Simulation summary

| crystal | space group | method | result |
|---|---|---|---|
| Ba2ZnSn | Fm-3m | HSE | calculated band gap 0.1 eV |
| Mg₁₇Sr₂ | R-3m, #166 | r²SCAN | calculated band gap 0.0 eV |
| SrAg2Ga2 | P4/nmm | r²SCAN | absorptive part of the interband relative permittivity at 0.5 eV 85; absorptive part of the interband relative permittivity at 0.75 eV 38; absorptive part of the interband relative permittivity at 1 eV 36; absorptive part of the interband relative permittivity at 1.25 eV 27; absorptive part of the interband relative permittivity at 1.5 eV 23; absorptive part of the interband relative permittivity at 2 eV 11 |
| Bi₂CuSc | P4/nmm, #129 | r²SCAN | mean Bader atomic volume of scandium 13.3 Å3; mean Bader atomic volume of copper 16.4 Å3; mean Bader atomic volume of bismuth 31.0 Å3 |
| CuLa₂SbS₆ | P2₁/c, #14 | r²SCAN | mean Bader atomic volume of lanthanum 20.7 Å3; mean Bader atomic volume of copper 11.5 Å3; mean Bader atomic volume of antimony 15.6 Å3; mean Bader atomic volume of sulfur 25.5 Å3 |
| La₂SrSe₄ | Pnma, #62 | r2SCAN+rVV10 shifted to the HSE06 gap | refractive index along the a axis at 589 nm 2.76; nb(589 nm) 2.73; refractive index nc at 589 nm 2.74 |
| Ga₂Cu₉Ge | P4/mmm, #123 | r²SCAN | shortest Cu–Cu bond length 2.58 Å; distance between the nearest copper and gallium atoms 2.58 Å; distance between the nearest copper and germanium atoms 2.59 Å |
| Co(H₂PO₂)Cl·H₂O | Pbca, #61 | r2SCAN+U+rVV10 | number of electrons in occupied 2p states per O atom 5.1; O 2p-band center vs. VBM (occupied states) -3.80 eV; number of electrons in occupied 3p states per Cl atom 5.7; Cl 3p-band center vs. VBM (occupied states) -1.71 eV |